Relaxed structures from a DFT study of B on Be's site next to interstitial H in BeO (P63mc)

They can include metastable forms and reference structures, such as a clean host or a free molecule. Learned potentials proposed many of the starting structures, and made any amorphous part.

A periodic cell (BBe111HO112, charge +2), relaxed in HSE06:
225
Lattice="-1.3421 -11.6232 4.3575 -9.3949 -6.9739 -4.3575 9.3949 2.3246 -8.7149" pbc="T T T"
O -1.371 -5.407 -11.521
O -0.004 -7.753 -11.409
O 1.343 -5.419 -11.408
O 2.682 -3.099 -11.425
Be 0.033 -6.22 -10.871
Be 1.352 -3.86 -10.868
O -2.68 -6.196 -9.263
O -0.01 -6.195 -9.264
O -1.353 -13.205 -9.243
O -0.004 -10.856 -9.245
O -1.343 -8.529 -9.241
O 1.341 -8.525 -9.242
O 2.685 -6.199 -9.243
O 1.343 -3.871 -9.238
O 4.032 -3.869 -9.248
O 5.391 -1.526 -9.246
Be -1.309 -14.72 -8.686
Be 0 -12.401 -8.711
Be -1.343 -10.083 -8.707
Be 1.337 -10.079 -8.709
Be -2.681 -7.755 -8.709
Be -0.002 -7.757 -8.708
Be 2.683 -7.75 -8.709
Be -1.346 -5.426 -8.71
Be 1.346 -5.425 -8.713
Be 4.029 -5.42 -8.712
Be 0.003 -3.097 -8.712
Be 2.694 -3.096 -8.716
Be 5.373 -3.099 -8.715
Be 4.034 -0.771 -8.714
Be 6.726 -0.805 -8.689
O -1.343 -14.726 -7.063
O -2.684 -12.401 -7.064
O -0.001 -12.401 -7.066
O 2.688 -12.397 -7.067
O -4.027 -10.075 -7.069
O -1.341 -10.076 -7.065
O 1.348 -10.077 -7.064
O 4.047 -10.079 -7.057
O -5.374 -7.752 -7.07
O 2.691 -7.755 -7.066
O 5.383 -7.765 -7.056
O -2.686 -7.749 -7.071
O 0.001 -7.75 -7.071
O -4.028 -5.426 -7.072
O -1.344 -5.429 -7.078
O 1.342 -5.432 -7.076
O 4.032 -5.431 -7.066
O 6.711 -5.43 -7.067
O -0.001 -3.097 -7.054
O 2.691 -3.104 -7.074
O 5.372 -3.1 -7.071
O 8.052 -3.099 -7.069
O 4.033 -0.773 -7.073
O 6.715 -0.773 -7.067
Be -1.357 -3.887 -6.555
Be 1.357 -3.888 -6.557
Be 2.7 -1.559 -6.556
Be -2.692 -15.444 -6.519
Be -4.031 -13.156 -6.528
Be -1.34 -13.159 -6.528
Be 1.344 -13.169 -6.534
Be 2.686 -10.851 -6.538
Be -5.366 -10.847 -6.539
Be -2.684 -10.846 -6.533
Be 0.001 -10.848 -6.534
Be -4.026 -8.526 -6.537
Be -1.343 -8.526 -6.536
Be 1.341 -8.526 -6.536
Be 4.023 -8.523 -6.536
Be -5.367 -6.2 -6.538
Be -2.688 -6.205 -6.537
Be 0 -6.205 -6.538
Be 2.688 -6.204 -6.538
Be 5.373 -6.201 -6.536
Be 4.034 -3.881 -6.539
Be 6.71 -3.88 -6.533
Be 5.364 -1.56 -6.532
Be 8.046 -1.567 -6.51
Be 6.661 0.754 -6.52
O -5.372 -15.494 -4.889
O -2.685 -15.502 -4.901
O -6.715 -13.164 -4.891
O -4.028 -13.169 -4.885
O -1.341 -13.174 -4.882
O 1.35 -13.168 -4.886
O -2.688 -10.85 -4.886
O 0.006 -10.851 -4.887
O -5.382 -10.841 -4.893
O 2.711 -10.844 -4.889
O -6.745 -8.515 -4.893
O -4.035 -8.525 -4.892
O -1.345 -8.525 -4.892
O 1.342 -8.525 -4.891
O 4.025 -8.523 -4.883
O -5.372 -6.2 -4.89
O -2.69 -6.205 -4.892
O -0.001 -6.202 -4.892
O 2.689 -6.205 -4.891
O 5.379 -6.224 -4.886
O -1.358 -3.894 -4.909
O 1.358 -3.894 -4.912
O 4.034 -3.882 -4.892
O 6.713 -3.886 -4.888
O 2.71 -1.555 -4.911
O 5.377 -1.552 -4.892
O 5.484 -10.771 -4.835
O 6.701 -8.662 -4.833
Be -5.371 -17.042 -4.354
Be -6.714 -14.715 -4.355
Be -4.035 -14.719 -4.359
Be -5.375 -12.391 -4.359
Be -2.686 -12.395 -4.359
Be 0.005 -12.396 -4.359
Be -6.715 -10.071 -4.352
Be -4.032 -10.072 -4.362
Be -1.343 -10.071 -4.365
Be 1.343 -10.07 -4.361
Be -2.688 -7.754 -4.359
Be -0.004 -7.754 -4.359
Be -5.361 -7.746 -4.358
Be 2.67 -7.744 -4.354
Be -4.027 -5.427 -4.358
Be -1.352 -5.45 -4.362
Be 1.35 -5.446 -4.361
Be 4.028 -5.428 -4.357
Be 0.001 -3.229 -4.434
Be 2.701 -3.11 -4.368
Be 5.375 -3.106 -4.355
Be 4.05 -0.775 -4.358
Be 3.993 -10.04 -4.333
B 6.631 -10.027 -4.271
Be -7.972 -7.686 -4.29
Be 5.323 -7.737 -4.331
Be 6.711 -5.429 -4.35
Be 0.027 -1.566 -3.088
O 0.001 -3.111 -2.768
O 1.352 -0.77 -2.767
O -8.058 -17.049 -2.713
O -6.714 -14.722 -2.71
O -4.03 -14.726 -2.719
O -8.056 -12.396 -2.712
O -5.373 -12.396 -2.714
O -2.678 -12.402 -2.692
O -0.003 -12.402 -2.695
O -6.716 -10.071 -2.709
O -4.031 -10.072 -2.715
O -1.343 -10.069 -2.717
O 1.345 -10.071 -2.717
O 4.022 -10.07 -2.709
O -5.372 -7.748 -2.713
O -2.687 -7.747 -2.712
O -0.001 -7.746 -2.712
O 2.683 -7.745 -2.711
O 5.364 -7.744 -2.706
O -4.025 -5.418 -2.71
O -1.344 -5.42 -2.714
O 1.341 -5.419 -2.713
O 4.026 -5.423 -2.712
O -2.675 -3.086 -2.705
O 2.679 -3.097 -2.72
Be -8.054 -15.495 -2.178
Be -5.376 -15.501 -2.182
Be -9.397 -13.178 -2.175
Be -6.714 -13.174 -2.179
Be -4.042 -13.179 -2.201
Be -1.339 -13.175 -2.215
Be -8.04 -10.861 -2.16
Be 2.672 -10.85 -2.176
Be -5.368 -10.848 -2.181
Be -2.687 -10.831 -2.202
Be 0 -10.831 -2.201
Be -6.693 -8.53 -2.161
Be -4.026 -8.521 -2.181
Be -1.344 -8.517 -2.183
Be 1.339 -8.518 -2.18
Be 4.012 -8.515 -2.164
Be -5.365 -6.197 -2.178
Be -2.687 -6.201 -2.181
Be 0 -6.201 -2.181
Be 2.683 -6.195 -2.178
Be -4.028 -3.874 -2.181
Be -1.346 -3.882 -2.192
Be 1.35 -3.874 -2.19
Be 2.687 -1.557 -2.189
H -0.186 -1.441 -1.301
O 0.008 -10.826 -0.551
O -9.398 -17.831 -0.533
O -8.056 -15.499 -0.531
O -5.371 -15.499 -0.532
O -6.715 -13.173 -0.53
O -4.044 -13.178 -0.548
O -5.368 -10.849 -0.528
O -2.69 -10.831 -0.548
O 2.686 -10.848 -0.533
O -4.029 -8.521 -0.531
O -1.343 -8.522 -0.531
O 1.344 -8.516 -0.533
O -2.684 -6.197 -0.533
O -0.001 -6.196 -0.532
O -1.336 -3.869 -0.534
O 1.318 -3.85 -0.535
O -1.337 -13.177 -0.429
O -0.129 -1.475 -0.342
Be -2.773 -12.347 -0.09
Be 0.113 -12.335 -0.076
Be -8.037 -17.034 0.003
Be -6.714 -14.722 0
Be -4.039 -14.732 -0.012
Be -5.388 -12.396 -0.005
Be -4.038 -10.058 -0.005
Be -1.341 -10.058 -0.012
Be 1.356 -10.053 -0.003
Be -2.686 -7.748 0
Be 0 -7.747 0.001
Be -1.346 -5.446 0.002
Be 1.341 -5.432 0.001
Be -0.014 -3.202 0.067
O -2.671 -12.406 1.596
O -0.005 -7.754 1.649
O -1.35 -10.089 1.654
Be -4.012 -13.171 2.136
Be -2.679 -10.863 2.137
Be 0.004 -10.843 2.166
Be -1.345 -8.523 2.179

A periodic cell (BBe111HO112), relaxed in HSE06:
225
Lattice="-1.3421 -11.6232 4.3575 -9.3949 -6.9739 -4.3575 9.3949 2.3246 -8.7149" pbc="T T T"
O -0.002 -7.747 -11.422
O -1.341 -5.424 -11.426
O 1.341 -5.424 -11.424
O 2.684 -3.098 -11.426
Be 0 -6.198 -10.892
Be 1.345 -3.875 -10.893
O -1.334 -13.173 -9.252
O 0.003 -10.85 -9.252
O -1.346 -8.527 -9.256
O 4.028 -3.87 -9.253
O 1.341 -8.525 -9.248
O -2.682 -6.2 -9.248
O 0 -6.201 -9.248
O 2.686 -6.199 -9.245
O 1.345 -3.878 -9.245
O 5.365 -1.542 -9.249
Be -1.341 -14.721 -8.716
Be 0.003 -12.398 -8.715
Be -1.342 -10.076 -8.716
Be 1.341 -10.075 -8.717
Be -0.01 -7.756 -8.723
Be 2.683 -7.75 -8.716
Be -2.686 -7.75 -8.714
Be -4.022 -5.431 -8.706
Be -1.342 -5.428 -8.715
Be 1.342 -5.427 -8.715
Be 4.036 -5.42 -8.727
Be 0.003 -3.105 -8.711
Be 2.685 -3.1 -8.715
Be 5.368 -3.095 -8.72
Be 6.707 -0.77 -8.716
O -1.337 -14.725 -7.069
O -2.68 -12.404 -7.071
O 0.001 -12.402 -7.07
O 2.683 -12.394 -7.066
O -4.025 -10.072 -7.071
O -1.346 -10.091 -7.084
O 1.336 -10.071 -7.067
O 4.022 -10.07 -7.064
O -0.018 -7.76 -7.088
O 2.673 -7.75 -7.066
O -5.375 -7.743 -7.073
O -2.701 -7.746 -7.083
O 5.365 -7.746 -7.07
O -4.029 -5.426 -7.064
O -1.342 -5.433 -7.065
O 1.336 -5.435 -7.065
O 4.044 -5.414 -7.091
O 6.72 -5.423 -7.082
O 0.003 -3.107 -7.062
O 2.684 -3.104 -7.067
O 5.373 -3.095 -7.076
O 8.056 -3.099 -7.073
O 4.024 -0.773 -7.071
O 6.711 -0.775 -7.072
Be 1.305 -8.521 -6.569
Be -0.015 -6.234 -6.568
Be 2.708 -6.186 -6.562
Be -2.674 -15.499 -6.533
Be -4.017 -13.175 -6.532
Be -1.341 -13.176 -6.536
Be 1.34 -13.173 -6.535
Be -2.685 -10.853 -6.534
Be -0.012 -10.851 -6.538
Be -5.364 -10.841 -6.533
Be 2.678 -10.843 -6.535
Be -4.031 -8.523 -6.534
Be -1.37 -8.541 -6.5
Be 4.019 -8.519 -6.534
Be -5.371 -6.199 -6.534
Be -2.691 -6.211 -6.535
Be 5.378 -6.195 -6.545
Be -1.338 -3.885 -6.531
Be 1.343 -3.884 -6.533
Be 4.034 -3.869 -6.542
Be 6.713 -3.874 -6.542
Be 2.682 -1.552 -6.537
Be 8.051 -1.55 -6.537
Be 5.369 -1.548 -6.539
Be 6.715 0.77 -6.535
O -5.355 -15.507 -4.869
O -2.679 -15.503 -4.885
O -6.705 -13.171 -4.87
O -4.029 -13.185 -4.885
O -1.344 -13.184 -4.888
O 1.34 -13.173 -4.889
O -5.378 -10.853 -4.887
O -2.708 -10.882 -4.893
O -0.013 -10.862 -4.893
O 2.666 -10.829 -4.886
O 5.361 -10.842 -4.89
O -1.465 -8.596 -4.934
O -6.723 -8.519 -4.888
O -4.067 -8.528 -4.893
O 1.264 -8.517 -4.9
O 4.018 -8.513 -4.883
O 6.71 -8.521 -4.893
O -0.032 -6.271 -4.899
O -5.377 -6.197 -4.89
O -2.7 -6.204 -4.891
O 5.393 -6.195 -4.896
O 2.776 -6.147 -4.945
O -1.334 -3.9 -4.883
O 1.347 -3.887 -4.882
O 4.041 -3.856 -4.894
O 6.714 -3.874 -4.898
O 2.682 -1.549 -4.892
O 5.368 -1.545 -4.896
Be -2.688 -12.407 -4.356
Be -0.009 -12.402 -4.359
Be 2.678 -12.392 -4.359
Be -4.031 -10.076 -4.365
Be -1.369 -10.056 -4.384
Be 1.3 -10.089 -4.352
Be 4.018 -10.066 -4.352
Be 6.707 -10.069 -4.357
Be -2.681 -7.782 -4.385
Be -8.058 -7.746 -4.356
Be -5.378 -7.749 -4.358
Be 5.376 -7.743 -4.356
Be -1.375 -5.453 -4.351
Be -4.033 -5.43 -4.359
Be 4.072 -5.399 -4.368
Be 6.724 -5.422 -4.359
Be -2.682 -3.107 -4.356
Be 0.003 -3.109 -4.35
Be 2.692 -3.095 -4.355
Be 5.378 -3.09 -4.358
Be 1.34 -0.777 -4.358
Be 4.026 -0.775 -4.358
Be -6.698 -14.724 -4.346
Be -4.018 -14.728 -4.345
Be -5.36 -12.396 -4.346
Be -6.71 -10.066 -4.349
Be 2.713 -7.695 -4.332
Be 1.404 -5.426 -4.332
B 0.538 -7.439 -4.153
H 1.46 -6.907 -3.735
O 0.006 -7.746 -2.775
O -8.055 -17.045 -2.712
O -6.708 -14.723 -2.706
O -4.02 -14.729 -2.7
O -8.051 -12.397 -2.708
O -5.364 -12.4 -2.703
O -2.684 -12.407 -2.707
O -0.001 -12.401 -2.71
O -6.709 -10.072 -2.705
O -4.028 -10.076 -2.713
O -1.347 -10.082 -2.718
O 1.341 -10.068 -2.71
O 4.033 -10.08 -2.707
O 2.748 -7.769 -2.651
O 5.385 -7.752 -2.708
O -5.373 -7.747 -2.709
O -2.692 -7.748 -2.719
O -4.026 -5.422 -2.712
O -1.336 -5.426 -2.709
O 1.358 -5.359 -2.651
O 4.038 -5.42 -2.711
O -2.684 -3.099 -2.71
O -0.002 -3.089 -2.705
O 2.69 -3.085 -2.708
O 1.338 -0.77 -2.712
Be -8.051 -15.497 -2.177
Be -5.366 -15.502 -2.173
Be -9.393 -13.172 -2.179
Be -6.708 -13.173 -2.174
Be -4.023 -13.177 -2.172
Be -1.342 -13.179 -2.177
Be -2.686 -10.853 -2.185
Be -0.01 -10.851 -2.182
Be 2.689 -10.852 -2.178
Be -8.052 -10.846 -2.177
Be -5.366 -10.848 -2.176
Be -6.711 -8.522 -2.177
Be -4.028 -8.525 -2.189
Be -1.365 -8.538 -2.237
Be 4.066 -8.538 -2.152
Be -5.369 -6.197 -2.182
Be -2.69 -6.205 -2.184
Be -4.028 -3.872 -2.18
Be -1.343 -3.866 -2.177
Be 1.349 -3.833 -2.152
Be -0.005 -1.541 -2.177
Be 2.685 -1.539 -2.177
Be 1.392 -8.547 -2.142
Be 2.713 -6.183 -2.14
Be 0.005 -6.144 -2.143
O -1.329 -8.517 -0.566
O -9.398 -17.82 -0.535
O -8.051 -15.496 -0.533
O -5.368 -15.499 -0.528
O -6.709 -13.173 -0.529
O -4.024 -13.178 -0.527
O -1.342 -13.181 -0.53
O -5.368 -10.849 -0.529
O -2.684 -10.849 -0.535
O 0 -10.849 -0.536
O 2.683 -10.847 -0.533
O -4.02 -8.525 -0.541
O 1.345 -8.523 -0.529
O -2.683 -6.196 -0.538
O 0.002 -6.198 -0.53
O -1.343 -3.872 -0.532
O 1.34 -3.859 -0.512
O -0.007 -1.545 -0.531
Be -8.056 -17.046 0
Be -6.71 -14.723 0.002
Be -5.368 -12.399 0.003
Be -2.683 -12.399 0
Be -4.025 -10.073 -0.003
Be -1.341 -10.069 -0.013
Be 1.341 -10.08 0.005
Be -0.002 -7.75 0.001
Be -2.677 -7.749 -0.016
Be -1.348 -5.419 0.003
Be 1.348 -5.414 0.01
Be -0.004 -3.091 0.008
O -2.688 -12.393 1.646
O -1.344 -10.068 1.637
O 0.002 -7.748 1.641
Be -4.03 -13.169 2.179
Be -2.686 -10.844 2.175
Be -0.004 -10.845 2.176
Be -1.339 -8.522 2.175

A periodic cell (BBe111HO112, charge -2), relaxed in HSE06:
225
Lattice="-1.3421 -11.6232 4.3575 -9.3949 -6.9739 -4.3575 9.3949 2.3246 -8.7149" pbc="T T T"
O -0.013 -7.761 -11.426
O -1.337 -5.432 -11.42
O 1.307 -5.427 -11.42
O 2.672 -3.084 -11.42
Be -0.014 -6.209 -10.891
Be 1.344 -3.87 -10.89
O -1.344 -8.531 -9.252
O 1.331 -8.531 -9.253
O -2.679 -6.205 -9.25
O 4.023 -3.877 -9.251
O -1.344 -13.177 -9.235
O -0.008 -10.851 -9.248
O -0.004 -6.203 -9.249
O 2.665 -6.204 -9.247
O 1.345 -3.868 -9.248
O 5.372 -1.555 -9.243
Be -1.341 -14.727 -8.704
Be -0.003 -12.397 -8.706
Be -1.344 -10.072 -8.705
Be 1.334 -10.08 -8.718
Be -0.007 -7.752 -8.712
Be 2.675 -7.751 -8.718
Be -2.681 -7.75 -8.712
Be -1.344 -5.419 -8.722
Be 1.339 -5.419 -8.717
Be 4.015 -5.429 -8.72
Be 2.688 -3.089 -8.712
Be 5.377 -3.115 -8.728
Be 4.031 -0.772 -8.708
Be 6.714 -0.79 -8.719
Be 8.05 1.54 -8.705
O -1.323 -14.715 -7.061
O -2.668 -12.383 -7.063
O -0.001 -12.385 -7.06
O 2.674 -12.38 -7.071
O -4.014 -10.062 -7.079
O -1.34 -10.058 -7.059
O 1.338 -10.079 -7.085
O 4.026 -10.075 -7.075
O 5.367 -7.752 -7.062
O -5.366 -7.735 -7.074
O -2.679 -7.742 -7.07
O 0 -7.742 -7.078
O 2.692 -7.743 -7.089
O -4.031 -5.421 -7.075
O -1.347 -5.41 -7.095
O 1.349 -5.411 -7.089
O 4.027 -5.424 -7.073
O 6.702 -5.436 -7.062
O -0.001 -3.096 -7.068
O 2.693 -3.097 -7.073
O 5.375 -3.108 -7.075
O 8.051 -3.116 -7.081
O 4.043 -0.782 -7.067
O 6.718 -0.787 -7.072
Be 1.358 -8.526 -6.553
Be 0.002 -6.175 -6.563
Be -2.657 -15.495 -6.531
Be -4.016 -13.167 -6.541
Be -1.336 -13.161 -6.523
Be 1.338 -13.159 -6.526
Be -5.357 -10.833 -6.539
Be -2.68 -10.835 -6.525
Be -0.005 -10.833 -6.512
Be 2.681 -10.842 -6.537
Be -4.028 -8.519 -6.544
Be -1.336 -8.506 -6.496
Be 4.023 -8.524 -6.528
Be -5.36 -6.198 -6.524
Be -2.683 -6.185 -6.545
Be 2.682 -6.196 -6.533
Be 5.363 -6.203 -6.53
Be -1.34 -3.867 -6.538
Be 1.347 -3.862 -6.538
Be 4.026 -3.873 -6.541
Be 6.711 -3.887 -6.544
Be 5.369 -1.556 -6.541
Be 8.047 -1.568 -6.543
Be 2.669 -1.524 -6.542
Be 6.715 0.768 -6.538
O 1.395 -8.552 -4.968
O 0.002 -6.132 -4.968
O -5.339 -15.503 -4.882
O -2.669 -15.494 -4.888
O -6.706 -13.172 -4.894
O -4.025 -13.17 -4.89
O -1.344 -13.162 -4.882
O 1.343 -13.163 -4.886
O 2.703 -10.861 -4.906
O 5.376 -10.863 -4.889
O -5.38 -10.848 -4.89
O -2.694 -10.838 -4.884
O -0.014 -10.827 -4.872
O -6.723 -8.526 -4.886
O -4.062 -8.541 -4.931
O -1.334 -8.49 -4.851
O 4.054 -8.536 -4.906
O 6.714 -8.536 -4.872
O -5.368 -6.199 -4.88
O -2.687 -6.161 -4.931
O 2.689 -6.181 -4.905
O 5.373 -6.201 -4.885
O -1.346 -3.859 -4.895
O 1.351 -3.85 -4.9
O 4.034 -3.869 -4.897
O 6.715 -3.876 -4.891
O 2.695 -1.551 -4.888
O 5.375 -1.55 -4.892
Be -5.367 -17.043 -4.364
Be -6.699 -14.729 -4.389
Be -4.02 -14.722 -4.36
Be -5.378 -12.401 -4.368
Be -6.72 -10.077 -4.355
Be -4.041 -10.065 -4.355
Be 1.364 -10.06 -4.364
Be 4.032 -10.07 -4.357
Be 0.105 -7.686 -4.391
Be -1.336 -5.427 -4.378
Be -2.69 -3.107 -4.358
Be 0.002 -3.1 -4.36
Be 2.693 -3.092 -4.36
Be 5.372 -3.099 -4.36
Be 4.028 -0.768 -4.364
Be -1.337 -14.71 -4.349
Be -2.689 -12.388 -4.348
Be -0.002 -12.369 -4.311
Be -1.366 -10.028 -4.313
Be -8.06 -7.758 -4.347
Be -5.376 -7.753 -4.344
Be 5.368 -7.754 -4.341
Be -2.733 -7.717 -4.341
Be 2.69 -7.741 -4.296
Be -6.707 -5.424 -4.346
Be -4.023 -5.419 -4.346
Be 1.351 -5.414 -4.345
Be 4.026 -5.423 -4.35
Be 6.71 -5.424 -4.349
Be 1.349 -0.801 -4.345
O 0.558 -7.442 -2.975
O -3.069 -7.577 -2.853
O 1.423 -10.11 -2.761
O 2.937 -7.665 -2.751
O -8.051 -17.057 -2.674
O -6.708 -14.724 -2.705
O -4.03 -14.726 -2.712
O -8.066 -12.412 -2.719
O -5.384 -12.404 -2.712
O -2.715 -12.417 -2.703
O -0.002 -12.413 -2.701
O -1.486 -10.15 -2.663
O -6.743 -10.084 -2.709
O -4.086 -10.078 -2.709
O 4.064 -10.081 -2.715
O -5.489 -7.748 -2.708
O 5.45 -7.743 -2.706
O -4.07 -5.35 -2.709
O -1.335 -5.435 -2.737
O 4.072 -5.377 -2.715
O 1.417 -5.288 -2.711
O -2.685 -3.099 -2.712
O -0.004 -3.088 -2.71
O 2.71 -3.059 -2.711
O 1.341 -0.791 -2.686
H -1.317 -7.973 -2.366
Be -8.05 -15.5 -2.177
Be -5.373 -15.498 -2.182
Be -9.403 -13.187 -2.185
Be -6.719 -13.182 -2.188
Be -4.041 -13.186 -2.18
Be -1.328 -13.148 -2.177
Be -8.07 -10.865 -2.185
Be -5.399 -10.853 -2.182
Be 2.705 -10.833 -2.19
Be -6.759 -8.53 -2.174
Be -4.098 -8.495 -2.208
Be 4.072 -8.505 -2.187
Be -5.378 -6.194 -2.189
Be -2.722 -6.219 -2.221
Be 0.093 -6.187 -2.247
Be 2.712 -6.213 -2.214
Be -4.039 -3.854 -2.176
Be -1.339 -3.9 -2.194
Be 1.367 -3.825 -2.175
Be -0.006 -1.557 -2.169
Be 2.695 -1.539 -2.171
Be -2.77 -10.878 -2.148
Be 0.01 -10.569 -2.069
Be 0.882 -8.679 -2.087
B -0.943 -8.921 -1.858
O 0.001 -6.243 -0.554
O -9.391 -17.831 -0.509
O -8.057 -15.497 -0.524
O -5.377 -15.49 -0.537
O -6.721 -13.174 -0.538
O -4.044 -13.184 -0.53
O -1.35 -13.177 -0.521
O -5.387 -10.858 -0.534
O -2.719 -10.89 -0.495
O 2.692 -10.849 -0.53
O -4.058 -8.54 -0.536
O 1.374 -8.536 -0.46
O -2.684 -6.234 -0.546
O -1.342 -3.897 -0.541
O 1.335 -3.871 -0.523
O -0.007 -1.559 -0.524
O 0.007 -10.897 -0.437
O -1.394 -8.671 -0.384
Be -6.714 -14.721 0.001
Be -5.379 -12.403 -0.001
Be -2.7 -12.425 0.012
Be -4.044 -10.082 0.007
Be 1.35 -10.077 0.035
Be -2.71 -7.789 -0.02
Be 0.008 -7.8 0.004
Be -1.338 -5.465 -0.034
Be 1.338 -5.448 -0.026
Be -0.007 -3.115 -0.002
Be -1.357 -10.178 0.106
O -2.693 -12.41 1.661
O -1.351 -10.116 1.72
O -0.009 -7.762 1.665
Be -4.031 -13.182 2.183
Be -2.701 -10.867 2.21
Be 0.007 -10.869 2.209
Be -1.351 -8.538 2.189
